DFT results

| crystal | space group | method | calculated G0W0+SOC direct band gap [eV] | calculated minimum direct gap minus fundamental gap from G0W0 with spin-orbit coupling [eV] |
|---|---|---|---|---|
| CaCd$_{2}$FHHg$_{2}$O$_{5}$ | C2/m, no. 12 | G0W0@r2SCAN (with r2SCAN's spin-orbit coupling added) | 2.80 | 0.00 |
| BiO$_{3}$Y | P4/nmm, no. 129 | G0W0@r2SCAN (with r2SCAN's spin-orbit coupling added) | 1.63 | 0.13 |
| Al4SnTe4 | I-4 | G0W0@r2SCAN (with r2SCAN's spin-orbit coupling added) | 2.70 | 0.46 |
| Ba6V12O35(O2) | P1 | G0W0@r2SCAN (with r2SCAN's spin-orbit coupling added) | 5.07 | 0.02 |
| Ca$_{2}$HfO$_{6}$Zr | R3, no. 146 | G0W0@r2SCAN (with r2SCAN's spin-orbit coupling added) | 6.90 | 0.07 |
| As$_{2}$Cd$_{2}$Se$_{2}$Sr$_{3}$ | R-3m, no. 166 | G0W0@r2SCAN (with r2SCAN's spin-orbit coupling added) | 1.67 | 0.04 |
| Be$_{3}$HgTe$_{4}$ | P-4m2, no. 115 | G0W0@r2SCAN (with r2SCAN's spin-orbit coupling added) | 2.42 | 0.59 |
| CdZn2BeTe4 | I-42m | G0W0@r2SCAN (with r2SCAN's spin-orbit coupling added) | 2.56 | 0.00 |
| BiF$_{3}$In$_{2}$O$_{3}$ | Pbcm, no. 57 | G0W0@r2SCAN (with r2SCAN's spin-orbit coupling added) | 4.12 | 0.00 |
| Be$_{13}$C$_{5}$N$_{2}$ | Pnma, no. 62 | G0W0@r2SCAN | 2.67 | 0.00 |
| clinocervantite (O$_{2}$Sb) | - | G0W0@r2SCAN (with r2SCAN's spin-orbit coupling added) | 4.29 | 0.09 |
| Ag$_{2}$Cl$_{4}$Pd | Pbca, no. 61 | G0W0@r2SCAN (with r2SCAN's spin-orbit coupling added) | 2.75 | 0.07 |
| orthorhombic CaZrO3 | Pnma | G0W0@r2SCAN (with r2SCAN's spin-orbit coupling added) | 6.28 | 0.00 |
| Ca$_{2}$Te$_{5}$Y$_{2}$ | P-3m1, no. 164 | G0W0@r2SCAN (with r2SCAN's spin-orbit coupling added) | 2.82 | 0.67 |
| tetragonal HgZn2BeTe4 | No. 111 | G0W0@r2SCAN (with r2SCAN's spin-orbit coupling added) | 1.68 | 0.00 |
| PbO | Aem2 | G0W0@r2SCAN (with r2SCAN's spin-orbit coupling added) | 3.17 | 0.26 |